Calculated properties

crystal  space group  case  method  remark  result
amorphous 4:1:1 indium-gallium-zinc oxide  -  O atom (bonded to 1 In and 2 Zn at 1.88 to 2.07 Å), pristine, quenched model 7  DFT-r2SCAN  such values missed their lab check; a learned potential made the glass  oxygen-17 quadrupolar coupling C_Q 5.30 MHz; asymmetry parameter of the nuclear quadrupole interaction 0.07
surface-hydroxylated (0001) α-Al2O3 (areal density of bridging OH = 15.3 nm⁻²)  -  O atom (in a molecule with no bond to the surface; bonded to C and Si; one of 3 alike) of intact adsorbed (3-aminopropyl)triethoxysilane, θ = 0.73 nm⁻²  r2SCAN+rVV10  -  oxygen–carbon bond length 1.42 Å; oxygen–silicon bond length 1.64 Å; height above the topmost non-hydrogen atom of the adsorbate-free surface 4.9 Å
HfSiO4  I41/amd  vanadium (V, which isn't a vacancy) on Hf's site, charge 0, spin 1/2, about D2d symmetry, nucleus: Hf with 8 O at 2.11 to 2.27 Å, 3.58 Å from the atom with the most spin, mean of 4 alike  DD-PBE0 on HSE06 geometries  hardly checked against measurements for such a metal; the isotropic part lacks core polarization  Hf-177 isotropic HFCC 1.32 MHz; ¹⁷⁷Hf dipolar HFC A_dip (A∥ = A_iso + 2A_dip) -0.16 MHz
HfZrO4  Pc  F on O's site next to W on Hf's site, polar orthorhombic phase, Hf and Zr in alternate (001) planes, charge -1, spin 1, on the O site with 2 Hf and 1 Zr at a mean 2.11 Å, about C1 symmetry, nucleus: O with 2 Zr at 1.99 to 2.10 Å and 1 W at 2.06 Å, 2.06 Å from the atom with the most spin  DFT-HSE06  the sign means little, as η is near 1  eQV_zz/h at the ¹⁷O nucleus -1.78 MHz; nuclear quadrupole coupling asymmetry η 0.98
HfO2  Pca2_1  carbon atom occupying an oxygen lattice site paired with an yttrium atom occupying a hafnium lattice site, charge 0, spin 1/2, on the O site with 4 Hf at a mean 2.18 Å, about C1 symmetry, nucleus: Y with 7 O at 2.16 to 3.00 Å and 1 C at 2.59 Å, part of the defect, 2.59 Å from the atom with the most spin  r2SCAN on HSE06 geometries  the electron may be partly the host's own; the isotropic part lacks core polarization  ⁸⁹Y isotropic hyperfine coupling constant -9.99 MHz; axial component b of the ⁸⁹Y hyperfine tensor (where A∥ = a + 2b) -2.95 MHz
4H-SiC(0001) with a single hydrogen atom chemisorbed on each first-layer Si atom  -  etch step (*C)3Si• + NF3(g) → (*C)3SiF + NF2(g) (the dangling bond taking F from NF3), 0.98 nm² surface cell  HSE06-D3(BJ)//r2SCAN+rVV10 with a ωB97M-V cluster correction  r2SCAN+rVV10 missed its lab check on barriers; on the hexagonally stacked one of this polytype's two terraces; semilocal DFT tends to lower or remove radicals' barriers  energy barrier from the adsorbed reactants to the transition state 0.28 eV; barrier height relative to the separated reactants 0.17 eV; energy barrier for the reverse reaction, starting from an intermediate 4.55 eV; ΔE_overall (maximum of later-state minus earlier-state energy, incl. desorption) 0.28 eV
low-cristobalite SiO2(101) (single-silanol coverage: 4.9 nm⁻²)  -  those unreacted O-H bonds that were held in place (4 per cell) around the step Hf-O-H* + SiCl4 → Hf-O-SiCl3* + HCl (earlier: HfCl4 binds at O-H and loses Cl as HCl, then H2O replaces the grafted group's Cl with OH, releasing HCl (three times)), cell area 1.6 nm²  finite-field PBEsol  not checked against measurements; another conformer than in r2SCAN+rVV10; the product may have lower forms; each bond is taken as a local mode  total stretching-mode intensity IIR after the reaction step (surface-normal field) 34 km/mol
monoclinic O2Zr  -  silicon atom occupying a zirconium lattice site paired with a tantalum atom occupying a zirconium lattice site, charge +1, atom: O with 1 Si at 1.69 Å and 3 Zr at 2.41 to 2.84 Å, 1.7 Å from the defect  PBEsol ΔSCF on r2SCAN geometries  such values missed their lab check  O 1s core-level shift relative to the same site in the perfect crystal 0.50 eV; O 1s core-level binding energy shift relative to the average over O sites in the perfect crystal 0.72 eV
reaction Rh(MeCp)(chd)(g) + 33/2 O3(g) → Rh(s) + C6H6(g) + 6 CO2(g) + 33/2 O2(g) + 9/2 H2O(g)  -  chd: 1,3-cyclohexadiene  ωB97M(2) with measured sublimation enthalpies  the same calculation in ωB97M-V missed its lab check  reaction enthalpy at 298 K -66.63 eV
bare Cu(111)  -  surface Cu atom (bonded to 9 Cu, and to C of the adsorbate; 0.1 Å above the adsorbate-free surface's top heavy atom; one of 6 alike) beside the adsorbed product of the step AlMe2* → AlMe* + Me* (earlier: AlMe3 monomer dissociates at its bond to Me), coverage 1.14 per nm²  r2SCAN+rVV10  the product may have lower forms  shortest Cu-Cu bond distance 2.50 Å; maximum bond distance r_max(Cu–Cu) 2.56 Å; Cu–C(ads) bond length 2.21 Å
EtSH adsorbed on bare tetragonal SrTiO3(001), TiO2-ended  -  non-dissociative adsorption, θ = 0.83 nm⁻²  HSE06-D3//r2SCAN+rVV10  not checked against measurements; the real surface's reconstruction is left out  adsorption energy (negative if bound) -1.18 eV
gaseous chlorodimethylaluminium (AlMe2Cl)  -  Al atom (bonded to 2 C and Cl), isolated molecule  CCSD(T) with a fixed core hole on r2SCAN+rVV10 geometries  its lab check passed, but lacked some of these elements  Al 2p3/2 chemical shift referenced to the aluminum atom bonded to 3 Cl in the free AlCl3 molecule -2.13 eV
bilayer of boron phosphide on MoSSe (S-Mo-Se from the bottom) sliding from AbA Bc to AbA Ca stacking  -  stacking order: bottom → top, anions: uppercase, in-plane lattices: strained to match  optB86b-vdW  not checked against measurements; sensitive to the choice of valence shells  interlayer binding energy (in AbA Bc stacking) 25.41 meV/Å²
SiH3CH3* dissociation to SiH2CH3* + H* over Si-precovered, Si-terminated Mo3Si(110) (17.7 adatoms/nm²)  -  surface cell area 1.35 nm²  optB88-vdW//rev-vdW-DF2  not checked against measurements; the surface itself rearranges; the layer rearranges into a lower form than its reference; the search may have missed a lower arrangement of the layer  reaction energy relative to isolated adsorbed species, without coadsorbate interactions -0.52 eV
reaction 3 W(s) + AlH3(N(CH3)3)(g) → AlN(s) + 3 WC(s) + 6 H2(g)  -  -  r2SCAN+rVV10//rev-vdW-DF2  this method missed its lab check, putting depositions too far uphill  electronic contribution to the reaction energy -3.03 eV; ΔG_rxn (200 °C, each gas at 1 bar) -6.58 eV; ΔG_rxn (300 °C, each gas at 1 bar) -7.10 eV; ΔG_rxn (400 °C, each gas at 1 bar) -7.63 eV
gas-phase conversion of TaBr5 to Ta(PH2)Br4 via protonolysis by PH3 with release of HBr  -  -  PW6B95-D3(BJ)//ωB97X-D3(BJ)  the same calculation in ωB97M-V missed its lab check on activation energies  activation enthalpy ΔH‡ at 298 K for the singlet pathway from isolated reactants 78.9 kJ mol⁻¹
amorphous Ga-Zn oxide (Ga:Zn = 2:1)  -  Ga atom (bonded to 4 O; to 5 O without the defect; 3.33 Å from the defect) at interstitial H (charge -1; as a hydroxyl; nearest metals Ga at 2.4 Å, Zn at 2.5 Å, Zn at 3.1 Å, Ga at 3.1 Å and Zn at 3.2 Å)  DFT-r2SCAN  not checked against measurements; a learned potential made the glass; it may ionize in a larger cell; metals trap two of the electrons; without the cell's charged background, about 0.2 eV higher per unit of positive charge; with the core hole its sign may differ  initial-state chemical shift of the Ga 1s binding energy from its mean in the defect-free film 0.27 eV; initial-state Ga 1s core-level binding energy shift relative to the same atom in the defect-free structure 0.00 eV
elementary step CH3CH2OH* → CH3CHOH* + H* on CH2CHCH2-covered Ru(0001) with 2.9 preadsorbed CH2CHCH2 per nm²  -  surface cell area 1.02 nm²  harmonic transition-state theory on RPBE//rev-vdW-DF2  any barrier to entering the layer is left out  log10(sr) at 300 °C, with sr the reactive sticking coefficient without blocking by the layer -16.5
Si0.5Ge0.5(100)-(2×1), with one H on each dimer atom  -  etch step (*Ge)(*Si)(*SiH)Ge(OH) + H2O(g) → (*Ge)(*SiH)Ge(OH)2 + *SiH (H2O breaking the Ge-Si back bond), at the Ge that starts bonded to O at 1.81, Si at 2.40, Si at 2.48 and Ge at 2.45 Å, whose 2.40 Å bond breaks, 1.22 nm² cell  r2SCAN+rVV10  one random arrangement of the alloy  Ge-O distance at the transition state (a bond that the reaction forms) 1.96 Å; Si-H distance at the transition state (a bond that the reaction forms) 1.88 Å; oxygen–hydrogen separation in the transition state for the bond that breaks 1.15 Å; germanium–silicon separation in the transition state for the bond that breaks 3.36 Å; lower bound on the imaginary frequency of the transition state 592 1/cm
NH adsorbates on η2-CuAl(001) with Al/Cu termination, b < c < a axis convention  -  surface cell area 1.23 nm²  rev-vdW-DF2  not checked against measurements; the surface itself rearranges; may be far too high, as forms that rebuild the surface were set aside  mean formation energy per adsorbate at 10.6 per nm², against NH3(g) and H2(g) -0.61 eV
amorphous In-Ga-Zn oxide (In:Ga:Zn = 3:2:1)  -  O atom (bonded to 3 In and 1 Ga at 1.89 to 2.50 Å), defect-free, quenched sample 6  HSE06 on r2SCAN geometries  such values missed their lab check; a learned potential made the glass; the sign means little, as η is near 1  oxygen-17 quadrupolar coupling C_Q 3.04 MHz
Mo2C  Pbcn  N trapped at a vacancy of C, N next to 6 Mo, including the vacancy's formation, N taken from N2 gas, removed C referred to the pure element  PBEsol on rescaled r2SCAN geometries  not checked against measurements  heat of solution without zero-point correction -0.65 eV; energy of dissolution (r2SCAN ZPVE included) -0.63 eV
acetic acid adsorbed on bare rutile GeO2(110)  -  coverage 0.93 per nm², intact  HSE06-D3//r2SCAN+rVV10  depends on the slab's thickness; at best metastable, as a reacted form is lower in r2SCAN+rVV10  adsorption energy (negative if bound) -1.49 eV
gaseous BMe2(NCO)  -  name: (isocyanato)dimethylborane  G0W0@ωB97X-D3(BJ)//ωB97X-D3(BJ)  -  ionization energy of occupied level 1, counted from the highest, degenerate levels grouped 10.7 eV; ionization energy of occupied level 2, counted from the highest, degenerate levels grouped 11.6 eV; ionization energy of occupied level 3, counted from the highest, degenerate levels grouped 12.6 eV; ionization energy of occupied level 4, counted from the highest, degenerate levels grouped 13.5 eV; ionization energy of occupied level 5, counted from the highest, degenerate levels grouped 14.0 eV; ionization energy of occupied level 6, counted from the highest, degenerate levels grouped 14.3 eV